DFT results

ωB97M-V//ωB97X-D3(BJ) run on loss of Cl⁺ from gas-phase FeOCl⁺ leaving neutral FeO (remark: not checked against measurements; the double hybrid and the other functionals disagree) finished: E_diss at 0 K = 6.44 eV
PBEsol on HSE06 geometries run on all-amorphous SiO2-on-InGaZnO4 stack, Sn on Ga's site with added H (charge +2; 3.1 Å into the amorphous InGaZnO4 from the interface; nearest its centre are O at 1.0 Å, H at 1.4 Å and Sn at 1.4 Å) in a stack (remark: atoms' shifts narrowly missed their lab check; one small model of the interface) finished: change in initial-state O 1s binding energy caused by the defect at one atom 3.7 Å from its centre = 0.40 eV, change in initial-state In 3d binding energy caused by the defect at one atom 4.1 Å from its centre = 0.57 eV, change in initial-state O 1s binding energy caused by the defect at one atom 4.1 Å from its centre = 0.51 eV, change in initial-state O 1s binding energy caused by the defect at one atom 4.3 Å from its centre = 0.58 eV
LAK on r2SCAN geometries run on non-crystalline In-Zn oxide of metal composition In:Zn = 1:5, Zn atom (bonded to 4 O; 3.99 Å from the defect) at an O vacancy (charge +2; the missing O was bonded to 4 Zn; nearest metals Zn at 2.1 Å, Zn at 2.5 Å, Zn at 2.6 Å, Zn at 2.7 Å and Zn at 3.7 Å) (remark: such values missed their lab check; a learned potential made the glass; includes a lasting rearrangement of the glass) finished: zinc-67 quadrupolar coupling C_Q = -25.1 MHz
r2SCAN+rVV10 run on a-HfO2 (6.7 OH/nm²), reaction O-H* + HfCp(NMe2)3 → O-Hf(C5H5)(NMe2)2* + HNMe2 (HfCp(NMe2)3 = (cyclopentadienyl)tris(dimethylamido)hafnium) at a full inhibitor layer of ethanol (bound by EtOH + OH* → C2H5O* + H2O; 5.9 per nm²), less one molecule per cell,, lateral cell area: 1.19 nm² (remark: not checked against measurements; one patch of a glass that a learned potential made) finished: transition-state level, with the zero of energy at the separated reactants = 1.23 eV, E_a from the adsorbed state = 2.16 eV, change in transition-state energy on inhibition, inhibited minus uninhibited, most favourable site on each surface = 2.96 eV, ΔE, separated reactants → adsorbed products = 1.20 eV, reaction energy between isolated reactants and isolated products = 0.19 eV
r2SCAN+rVV10 run on 5-layer stack of WSe2 in AbA CaC BcB AbA BaB stacking, sites labeled bottom to top, uppercase for anions and lowercase for cations (remark: not checked against measurements) finished: avg. ESP at layer 2 atoms minus avg. ESP at layer 1 atoms (bottom-up numbering) = 54.5 mV, interlayer electron transfer from layer 1 up to layer 2 = -1.48 ×10¹² cm⁻², avg. ESP at layer 3 atoms minus avg. ESP at layer 2 atoms (bottom-up numbering) = 48.9 mV, interlayer electron transfer from layer 2 up to layer 3 = -1.44 ×10¹² cm⁻², avg. ESP at layer 4 atoms minus avg. ESP at layer 3 atoms (bottom-up numbering) = 47.8 mV, interlayer electron transfer from layer 3 up to layer 4 = -1.44 ×10¹² cm⁻²
PBEsol run on W (space group Im-3m), randomly placed Si atoms on W sites, 12.0 per 100 lattice sites finished: RMS atomic displacement from lattice sites = 0.04 Å, largest principal strain against the perfect crystal at equal volume (in any cell, uncertain by up to 2 points) = 0.3 %
DD-r2SCAN run on beta-Si3N4, nitrogen antisite on the silicon site, μ_tot(q = -4) = 1 μB, μ_tot(q = -5) = 0 μB (remark: one charge is never the lowest (negative U); the same atoms are lower as another defect; an unsure charge correction) finished: (-5/-4) thermodynamic transition level above the valence band edge = 5.37 eV, (-5/-4) thermodynamic transition level below the conduction band edge = 1.58 eV
rev-vdW-DF2//r2SCAN+rVV10 run on bare Ge(100) with tilted surface dimers in a p(2×2) arrangement, etch step CCl4(g) → CCl3 (on 1 Ge) + Cl (on 1 Ge) (CCl4 breaking its C-Cl bond), lateral cell area of 1.28 nm² (remark: not checked against measurements) finished: reactant adsorption energy before reaction (negative means binding) = -0.41 eV, reaction energy from the separated reactants to the product = -2.52 eV
HSE06 run on diamond cubic Si, hafnium interstitial, charge 0, spin 1, about C3v symmetry, nucleus: Si with 4 Si at 2.31 to 2.36 Å, 4.83 Å from the atom with the most spin, mean of 3 alike (remark: the ground state is unsure; sensitive to the k-mesh; the isotropic part lacks core polarization) finished: isotropic part of the ²⁹Si hyperfine tensor = -14.2 MHz, axial spin-dipolar term b of the ²⁹Si A-tensor (A∥ = a_iso + 2b) = -0.42 MHz
RPBE//rev-vdW-DF2 run on the reaction Ru(acac)2* → Ru(acac)* + acac* on Ru(10-15), acac: acetylacetonate (remark: this method puts whole depositions too far uphill) finished: reaction energy for separately adsorbed reactants and products = -0.72 eV
ωB97M-V/SMD//B3LYP-D4 run on the aqueous cleavage of the Si-N bond of Si(NH2)3-NH2 (a cluster model of silicon nitride) by water (helped by acetic acid), 3 further explicit waters, etchant at 1 mol/L, associative path (remark: this method missed its lab check; ωB97M-V's Si-N barriers are far below those from measured etch rates) finished: gas-phase electronic contribution to the activation free energy at 25 °C = -6.9 kJ/mol, solvation part of ΔG_act (continuum model, T = 25 °C) = 60.6 kJ/mol, zero-point energy contribution to the Gibbs free energy of activation at 25 °C = -12.8 kJ/mol, thermal enthalpy term ΔH‡_therm of the Gibbs energy of activation at 25 °C = 2.1 kJ/mol, -TΔS term in the Gibbs free energy barrier at 25 °C = -5.6 kJ/mol
r2SCAN with semicore states run on non-crystalline In-Ga oxide of metal composition In:Ga = 1:5, Ga atom (bonded to 4 O at 1.85 to 1.87 Å), pristine, quenched model 1 (remark: such values missed their lab check; a learned potential made the glass) finished: ⁷¹Ga quadrupole coupling constant (C_Q) = -13.3 MHz
harmonic transition-state theory on rev-vdW-DF2 run on scission of SiH2CH3* into SiHCH3* and H* on the (100) face of the δ phase of Ni2Si terminated by Ni (axes b < a < c) (remark: this method missed its lab check on barriers) finished: log10 k_f(200 °C) in s⁻¹ = 9.8, log10 k_f(300 °C) in s⁻¹ = 10.5, log10 k_f(400 °C) in s⁻¹ = 11.0, log10 of the reverse rate coefficient in s⁻¹ per surface site at 300 °C, for unit coverages of the reacting species = 13.1
RPBE//rev-vdW-DF2 run on the reaction Rh(C2H5)F5* → Rh(C2H4)F5* + H* on Rh(111) (remark: further bonds break past the saddle) finished: activation barrier relative to the adsorbed reactant = 1.27 eV
r2SCAN+rVV10 run on t-phase Hf0.5Zr0.5O2 (space group P42/nmc) with 12.5 cation% Y and 12.5 cation% Nb, no applied stress, one SQS realization with cell contents Hf12Zr12Y4Nb4O64 (remark: this method missed its lab check) finished: relative energy (polar Pca2_1 phase = 0) = -7.6 meV per formula unit
r2SCAN run on monoclinic β-Ga2O3 (C2/m) with 1.67% of the Ga atoms replaced by W (6.3×10²⁰ cm⁻³), periodically repeated neutral dopants, site with 6 O neighbors and point symmetry m, r2SCAN lattice constants of the pristine host, no SOC (remark: not checked against measurements; dopant states pin the Fermi level, so the carrier count is an estimate) finished: doping-induced shift of the lowest sublevel of the split conduction band edge (majority spin) = -0.183 eV, spectral weight (lowest level of the split CB edge, majority spin) = 11 %, shift of the second-lowest majority-spin component of the split CBM relative to the undoped CBM = 0.043 eV, spectral weight of the second-lowest level into which the conduction band edge splits (majority spin) = 86 %
r2SCAN-D4/SMD//B3LYP-D4 with no outer waters run on the aqueous conversion of [Ag(NO3)(H2O)3] (distorted tetrahedral, singlet, ligand bound by 1 O) to [Ag(NO3)(H2O)] (linear, singlet, ligand bound by 1 O), balanced by liquid water; ligand, in any protonation state: nitrate (remark: not checked against measurements) finished: standard free energy change ΔG° at 25 °C = -4.7 kJ/mol
ωB97M-V//ωB97X-D3(BJ) run on gas-phase dissociation InH2(OMe) → InH(OMe) + H (remark: not checked against measurements) finished: bond dissociation energy (BDE) at 0 K = 2.99 eV
r2SCAN-D4//PBE0-D3(BJ) run on the gas-phase reaction Al(CH3CH(CH2)CH3)F2 → Al(CH3CH(CH2)CH3)F + F (remark: not checked against measurements) finished: molar reaction enthalpy at 298 K = 646.8 kJ/mol
r2SCAN-D4//ωB97X-D3(BJ) run on gas-phase abstraction Ru(CH2CHCHCH2)(PhEt) + CH3 → Ru(cyclo[C(CHCH3)CHCHCHCHCH])(CH2CHCHCH2) + CH4, PhEt: ethylbenzene (remark: the same calculation in ωB97M-V missed its lab check on activation energies) finished: ΔH‡ (298 K, doublet path, vs. separated reactants) = 22.7 kJ/mol
CCSD(T)//PBE0-D3(BJ) run on the gas-phase reaction Hf(NEtMe)(OMe)3 → Hf(NEtMe)(OMe)2 + OMe (remark: not checked against measurements) finished: enthalpy of bond dissociation at 298 K = 496.7 kJ/mol
LDA run on AlN with 18.8% cation-site Si doping compensated by 6.25% cation-site vacancies in the layered-hexagonal (h-BN-type) phase, layers held planar, no applied stress, one SQS realization with cell contents Al36Si9N48 (remark: not checked against measurements) finished: ΔE vs. wurtzite (B4) = 188.2 meV per formula unit
detailed balance with unit sticking on rev-vdW-DF2 run on SiBr3CH3 adsorbed on the TiSi2 (131) facet terminated by silicon and titanium (C54 structure, a axis shortest, c axis longest) (remark: this method missed its lab check on binding energies) finished: log10 of the desorption rate constant in s⁻¹ at 200 °C = 4.9, log10 of the desorption rate constant in s⁻¹ at 300 °C = 6.9, log10 of the desorption rate constant in s⁻¹ at 400 °C = 8.3
PBE0-D3(BJ)//ωB97X-D3(BJ) run on gas-phase dissociative electron attachment e⁻ + SiHMe(OEt)2 → SiH(OEt)2 + CH3⁻ (remark: not checked against measurements) finished: 0 K thermochemical limit for the reaction = 3.96 eV